amorphous indium gallium oxide with an atomic In:Ga ratio of 1:2, In atom (bonded to 5 O; to 6 O without the defect; 2.90 Å from the defect) at interstitial H (charge -1; as a hydroxyl; nearest metals Ga at 2.5 Å, In at 2.6 Å, Ga at 2.8 Å, In at 2.9 Å and Ga at 2.9 Å)
functional: r2SCAN
remark: not checked against measurements; a learned potential made the glass; metals trap two of the electrons, and in HSE06 such forms are almost never as stable as charge +1; includes a lasting rearrangement of the glass; without the cell's charged background, about 0.2 eV higher per unit of positive charge; with the core hole its sign may differ
initial-state ΔBE(In 1s) vs. the In mean in the defect-free film: -0.06 eV
initial-state ΔBE(In 1s) vs. the same atom without the defect: 0.47 eV

amorphous In-Ga-Zn oxide (In:Ga:Zn = 3:1:1), In atom (bonded to 5 O; to 6 O without the defect; 3.93 Å from the defect) at an O vacancy holding one H (charge -1; as H on metal; the missing O was bonded to 3 In and 1 Ga; nearest metals Ga at 1.6 Å, In at 1.8 Å, In at 2.3 Å, In at 2.7 Å and In at 3.4 Å)
functional: r2SCAN
remark: not checked against measurements; a learned potential made the glass; metals trap two of the electrons, and in HSE06 such forms are almost never as stable as charge +1; without the cell's charged background, about 0.2 eV higher per unit of positive charge; with the core hole its sign may differ
initial-state ΔBE(In 1s) vs. the In mean in the defect-free film: 0.23 eV
initial-state ΔBE(In 1s) vs. the same atom without the defect: 0.00 eV

melt-quenched amorphous InGaZnO4 (quench rate 270 K/ps), In atom (bonded to 5 O; to 6 O without the defect; 2.60 Å from the defect) at an O vacancy with one H 4.6 Å away (charge +1; as H on metal; the missing O was bonded to 1 In and 3 Zn; the metals nearest to the vacant site are Zn at 1.9 Å, Zn at 2.3 Å, In at 2.6 Å, Zn at 2.9 Å and Ga at 3.2 Å)
functional: r2SCAN
remark: not checked against measurements; a learned potential made the glass; includes a lasting rearrangement of the glass; without the cell's charged background, about 0.2 eV higher per unit of positive charge; with the core hole its sign may differ
initial-state ΔBE(In 1s) vs. the In mean in the defect-free film: -0.23 eV
initial-state ΔBE(In 1s) vs. the same atom without the defect: 0.13 eV

amorphous In-Ga-Zn oxide (In:Ga:Zn = 10:1:1), In atom (bonded to 6 O; 3.30 Å from the defect) at interstitial H (charge -1; as H on metal; nearest metals Ga at 1.6 Å, In at 2.9 Å, In at 3.1 Å, Zn at 3.2 Å and In at 3.3 Å)
functional: r2SCAN
remark: not checked against measurements; a learned potential made the glass; the structure isn't a minimum in HSE06; usually not the lowest form at this charge; without the cell's charged background, about 0.2 eV higher per unit of positive charge; with the core hole its sign may differ
initial-state ΔBE(In 1s) vs. the In mean in the defect-free film: 0.08 eV
initial-state ΔBE(In 1s) vs. the same atom without the defect: 0.05 eV

amorphous indium zinc oxide with an atomic In:Zn ratio of 5:1, In atom (bonded to 5 O; 3.66 Å from the defect) at an O vacancy with one H 3.7 Å away (charge -1; as H on metal; the missing O was bonded to 3 In; the metals nearest to the vacant site are In at 1.9 Å, In at 2.0 Å, In at 2.4 Å, In at 2.7 Å and Zn at 4.0 Å)
functional: r2SCAN
remark: not checked against measurements; a learned potential made the glass; the structure isn't a minimum in HSE06; it may ionize in a larger cell; metals trap two of the electrons, and in HSE06 such forms are almost never as stable as charge +1; without the cell's charged background, about 0.2 eV higher per unit of positive charge; with the core hole its sign may differ
initial-state ΔBE(In 1s) vs. the In mean in the defect-free film: -0.33 eV
initial-state ΔBE(In 1s) vs. the same atom without the defect: -0.02 eV

amorphous phase of In-Ga-Zn-O with 2:1:2 cation stoichiometry, In atom (bonded to 5 O; 3.93 Å from the defect) at interstitial H (charge -1; as a hydroxyl; nearest metals Zn at 2.6 Å, In at 2.6 Å, In at 2.9 Å, In at 2.9 Å and In at 3.0 Å)
functional: r2SCAN
remark: not checked against measurements; a learned potential made the glass; it may ionize in a larger cell; metals trap two of the electrons, and in HSE06 such forms are almost never as stable as charge +1; without the cell's charged background, about 0.2 eV higher per unit of positive charge; with the core hole its sign may differ
initial-state ΔBE(In 1s) vs. the In mean in the defect-free film: -0.20 eV
initial-state ΔBE(In 1s) vs. the same atom without the defect: 0.06 eV

amorphous phase of In-Ga-Zn-O with 3:2:1 cation stoichiometry, In atom (neighbours O at 2.12, 2.12, 2.14, 2.18 and 2.19 Å; nearest metal In at 3.10 Å; 3.3 Å from the defect) at interstitial H (charge +1; as a hydroxyl; nearest metals In at 2.4 Å, In at 2.6 Å, Ga at 3.0 Å, In at 3.1 Å and In at 3.3 Å)
functional: r2SCAN
remark: not checked against measurements; a learned potential made the glass; without the cell's charged background, about 0.2 eV higher per unit of positive charge; with the core hole its sign may differ
initial-state ΔBE(In 1s) vs. the In mean in the defect-free film: 0.26 eV
initial-state ΔBE(In 1s) vs. the same atom without the defect: 0.14 eV

amorphous indium zinc oxide with an atomic In:Zn ratio of 1:2, In atom (with a share of the trapped electrons; neighbours O at 2.08, 2.08, 2.32 and 2.36 Å; nearest metal In at 2.91 Å; 3.43 Å from the defect) at interstitial H (charge -1; as a hydroxyl; nearest metals Zn at 2.5 Å, Zn at 2.6 Å, Zn at 2.7 Å, Zn at 2.8 Å and Zn at 2.9 Å)
functional: r2SCAN
remark: not checked against measurements; a learned potential made the glass; it may ionize in a larger cell; metals trap two of the electrons, and in HSE06 such forms are almost never as stable as charge +1; includes a lasting rearrangement of the glass; without the cell's charged background, about 0.2 eV higher per unit of positive charge; with the core hole its sign may differ
initial-state ΔBE(In 1s) vs. the In mean in the defect-free film: 0.18 eV
initial-state ΔBE(In 1s) vs. the same atom without the defect: 0.51 eV

amorphous indium gallium oxide with an atomic In:Ga ratio of 3:1, In atom (bonded to 5 O; 3.76 Å from the defect) at interstitial H (charge -1; as H on metal; nearest metals In at 1.8 Å, In at 2.1 Å, In at 2.3 Å, In at 2.8 Å and In at 3.5 Å)
functional: r2SCAN
remark: not checked against measurements; a learned potential made the glass; usually not the lowest form at this charge; without the cell's charged background, about 0.2 eV higher per unit of positive charge; with the core hole its sign may differ
initial-state ΔBE(In 1s) vs. the In mean in the defect-free film: -0.18 eV
initial-state ΔBE(In 1s) vs. the same atom without the defect: -0.15 eV

amorphous indium gallium oxide with an atomic In:Ga ratio of 2:1, In atom (bonded to 5 O; 2.91 Å from the defect) at interstitial H (charge -1; as H on metal; nearest metals Ga at 1.7 Å, In at 1.9 Å, In at 2.9 Å, In at 3.2 Å and Ga at 3.6 Å)
functional: r2SCAN
remark: not checked against measurements; a learned potential made the glass; usually not the lowest form at this charge; without the cell's charged background, about 0.2 eV higher per unit of positive charge; with the core hole its sign may differ
initial-state ΔBE(In 1s) vs. the In mean in the defect-free film: 0.04 eV
initial-state ΔBE(In 1s) vs. the same atom without the defect: 0.13 eV

amorphous indium gallium oxide with an atomic In:Ga ratio of 1:5, In atom (neighbours O at 2.11, 2.11, 2.13, 2.19, 2.21 and 2.46 Å; nearest metal Ga at 2.94 Å), melt-quench model no. 6, without defects
functional: r2SCAN
remark: not checked against measurements; a learned potential made the glass
initial-state ΔBE(In 1s) vs. the In mean in the defect-free film: -0.01 eV

amorphous phase of In-Ga-Zn-O with 1:3:6 cation stoichiometry, In atom (bonded to 5 O; 3.17 Å from the defect) at an O vacancy holding two H (charge +2; as one H on metal and a hydroxyl; the missing O was bonded to 3 In and 1 Zn; nearest metals In at 2.2 Å, In at 2.4 Å, Zn at 2.5 Å, In at 3.1 Å and In at 3.2 Å)
functional: r2SCAN
remark: not checked against measurements; a learned potential made the glass; without the cell's charged background, about 0.2 eV higher per unit of positive charge; with the core hole its sign may differ
initial-state ΔBE(In 1s) vs. the In mean in the defect-free film: 0.08 eV
initial-state ΔBE(In 1s) vs. the same atom without the defect: 0.20 eV

amorphous In2O3, In atom (bonded to 6 O; 3.51 Å from the defect) at an O vacancy holding one H (charge +1; as H on metal; the missing O was bonded to 4 In; nearest metals In at 2.3 Å, In at 2.4 Å, In at 2.5 Å, In at 2.6 Å and In at 3.5 Å)
functional: r2SCAN
remark: not checked against measurements; a learned potential made the glass; without the cell's charged background, about 0.2 eV higher per unit of positive charge; with the core hole its sign may differ
initial-state ΔBE(In 1s) vs. the In mean in the defect-free film: 0.08 eV
initial-state ΔBE(In 1s) vs. the same atom without the defect: 0.05 eV

amorphous phase of In-Ga-Zn-O with 3:1:2 cation stoichiometry, In atom (bonded to 6 O; 3.44 Å from the defect) at interstitial H (charge +1; as a hydroxyl; nearest metals Ga at 2.3 Å, In at 2.7 Å, In at 2.7 Å, In at 2.9 Å and In at 2.9 Å)
functional: r2SCAN
remark: not checked against measurements; a learned potential made the glass; includes a lasting rearrangement of the glass; without the cell's charged background, about 0.2 eV higher per unit of positive charge; with the core hole its sign may differ
initial-state ΔBE(In 1s) vs. the In mean in the defect-free film: 0.01 eV
initial-state ΔBE(In 1s) vs. the same atom without the defect: 0.06 eV

amorphous phase of In-Ga-Zn-O with 2:3:1 cation stoichiometry, In atom (bonded to 5 O and 1 H; to 6 O without the defect; 2.23 Å from the defect) at an O vacancy with one H 2.1 Å away (charge -1; as H on metal; the missing O was bonded to 1 In and 2 Ga; the metals nearest to the vacant site are Ga at 1.6 Å, Ga at 1.6 Å, In at 2.3 Å, Ga at 3.5 Å and Ga at 3.8 Å)
functional: r2SCAN
remark: not checked against measurements; a learned potential made the glass; metals trap two of the electrons, and in HSE06 such forms are almost never as stable as charge +1; without the cell's charged background, about 0.2 eV higher per unit of positive charge; with the core hole its sign may differ
initial-state ΔBE(In 1s) vs. the In mean in the defect-free film: 0.45 eV
initial-state ΔBE(In 1s) vs. the same atom without the defect: 0.30 eV

amorphous phase of In-Ga-Zn-O with 1:1:2 cation stoichiometry, In atom (with a share of the trapped electrons; neighbours O at 2.11 and 2.16 Å; nearest metal Ga at 3.18 Å; 2.97 Å from the defect) at interstitial H (charge -1; as a hydroxyl; nearest metals Ga at 2.3 Å, Zn at 2.4 Å, In at 3.0 Å, Ga at 3.1 Å and In at 3.1 Å)
functional: r2SCAN
remark: not checked against measurements; a learned potential made the glass; it may ionize in a larger cell; metals trap two of the electrons, and in HSE06 such forms are almost never as stable as charge +1; without the cell's charged background, about 0.2 eV higher per unit of positive charge; with the core hole its sign may differ
initial-state ΔBE(In 1s) vs. the In mean in the defect-free film: -0.17 eV
initial-state ΔBE(In 1s) vs. the same atom without the defect: -0.12 eV

amorphous In-Ga oxide (In:Ga = 1:1), In atom (bonded to 5 O; to 6 O without the defect; 1.98 Å from the defect) at an O vacancy (charge 0; the missing O was bonded to 3 In and 1 Ga; nearest metals In at 1.7 Å, In at 2.0 Å, In at 2.4 Å, Ga at 2.4 Å and Ga at 3.4 Å)
functional: r2SCAN
remark: not checked against measurements; a learned potential made the glass; with the core hole its sign may differ
initial-state ΔBE(In 1s) vs. the In mean in the defect-free film: 0.20 eV
initial-state ΔBE(In 1s) vs. the same atom without the defect: 0.52 eV

amorphous phase of In-Ga-Zn-O with 4:1:1 cation stoichiometry, In atom (neighbours O at 2.10, 2.12, 2.15 and 2.23 Å; H at 1.84 Å; nearest metal In at 3.17 Å; 1.84 Å from the defect) at an O vacancy holding two H (charge 0; as two H on metals; the missing O was bonded to 3 In and 1 Zn; nearest metals In at 2.2 Å, Zn at 2.2 Å, In at 2.3 Å, In at 2.5 Å and Ga at 3.2 Å)
functional: r2SCAN
remark: not checked against measurements; a learned potential made the glass; with the core hole its sign may differ
initial-state ΔBE(In 1s) vs. the In mean in the defect-free film: 0.32 eV
initial-state ΔBE(In 1s) vs. the same atom without the defect: 0.07 eV

amorphous phase of In-Ga-Zn-O with 1:4:1 cation stoichiometry, In atom (bonded to 5 O; to 6 O without the defect; 3.96 Å from the defect) at an O vacancy (charge +2; the missing O was bonded to 2 Ga and 1 Zn; nearest metals Zn at 2.0 Å, Ga at 2.4 Å, Ga at 3.0 Å, Zn at 3.5 Å and In at 3.6 Å)
functional: r2SCAN
remark: not checked against measurements; a learned potential made the glass; without the cell's charged background, about 0.2 eV higher per unit of positive charge; with the core hole its sign may differ
initial-state ΔBE(In 1s) vs. the In mean in the defect-free film: -0.17 eV
initial-state ΔBE(In 1s) vs. the same atom without the defect: 0.26 eV

amorphous indium zinc oxide with an atomic In:Zn ratio of 1:5, In atom (bonded to 6 O; 3.75 Å from the defect) at an O vacancy holding one H (charge -1; as H on metal; the missing O was bonded to 1 In and 3 Zn; nearest metals Zn at 1.7 Å, Zn at 1.9 Å, In at 2.1 Å, Zn at 2.6 Å and Zn at 2.9 Å)
functional: r2SCAN
remark: not checked against measurements; a learned potential made the glass; it may ionize in a larger cell; metals trap two of the electrons, and in HSE06 such forms are almost never as stable as charge +1; without the cell's charged background, about 0.2 eV higher per unit of positive charge; with the core hole its sign may differ
initial-state ΔBE(In 1s) vs. the In mean in the defect-free film: 0.09 eV
initial-state ΔBE(In 1s) vs. the same atom without the defect: 0.09 eV

amorphous phase of In-Ga-Zn-O with 5:1:3 cation stoichiometry, In atom (bonded to 6 O; 3.48 Å from the defect) at an O vacancy with one H 3.8 Å away (charge -1; as H on metal; the missing O was bonded to 1 Ga and 2 Zn; the metals nearest to the vacant site are In at 1.6 Å, In at 1.8 Å, Zn at 1.9 Å, Zn at 3.5 Å and In at 3.6 Å)
functional: r2SCAN
remark: not checked against measurements; a learned potential made the glass; it may ionize in a larger cell; metals trap two of the electrons, and in HSE06 such forms are almost never as stable as charge +1; without the cell's charged background, about 0.2 eV higher per unit of positive charge; with the core hole its sign may differ
initial-state ΔBE(In 1s) vs. the In mean in the defect-free film: -0.14 eV
initial-state ΔBE(In 1s) vs. the same atom without the defect: -0.06 eV

amorphous In-Zn oxide (In:Zn = 1:1), In atom (bonded to 6 O; 3.55 Å from the defect) at an O vacancy (charge +2; the missing O was bonded to 2 In and 2 Zn; nearest metals In at 2.4 Å, In at 2.7 Å, Zn at 2.7 Å, Zn at 2.7 Å and Zn at 2.7 Å)
functional: r2SCAN
remark: not checked against measurements; a learned potential made the glass; without the cell's charged background, about 0.2 eV higher per unit of positive charge; with the core hole its sign may differ
initial-state ΔBE(In 1s) vs. the In mean in the defect-free film: -0.05 eV
initial-state ΔBE(In 1s) vs. the same atom without the defect: -0.04 eV

amorphous In-Zn oxide (In:Zn = 1:3), In atom (bonded to 5 O; 3.84 Å from the defect) at an O vacancy holding one H (charge -1; as H on metal; the missing O was bonded to 2 In and 2 Zn; nearest metals Zn at 1.9 Å, In at 1.9 Å, Zn at 2.1 Å, In at 2.4 Å and Zn at 2.7 Å)
functional: r2SCAN
remark: not checked against measurements; a learned potential made the glass; it may ionize in a larger cell; metals trap two of the electrons, and in HSE06 such forms are almost never as stable as charge +1; without the cell's charged background, about 0.2 eV higher per unit of positive charge; with the core hole its sign may differ
initial-state ΔBE(In 1s) vs. the In mean in the defect-free film: 0.03 eV
initial-state ΔBE(In 1s) vs. the same atom without the defect: -0.07 eV

amorphous In-Ga-Zn oxide (In:Ga:Zn = 1:2:1), In atom (with a share of the trapped electrons; neighbours O at 2.08, 2.19, 2.31 and 2.38 Å; nearest metal Ga at 2.71 Å; 3.11 Å from the defect) at an O vacancy holding one H (charge -1; as H on metal; the missing O was bonded to 1 In and 2 Ga; nearest metals Ga at 1.9 Å, In at 2.0 Å, Ga at 2.5 Å, Zn at 2.7 Å and In at 3.1 Å)
functional: r2SCAN
remark: not checked against measurements; a learned potential made the glass; metals trap two of the electrons, and in HSE06 such forms are almost never as stable as charge +1; includes a lasting rearrangement of the glass; without the cell's charged background, about 0.2 eV higher per unit of positive charge; with the core hole its sign may differ
initial-state ΔBE(In 1s) vs. the In mean in the defect-free film: 0.13 eV
initial-state ΔBE(In 1s) vs. the same atom without the defect: 0.39 eV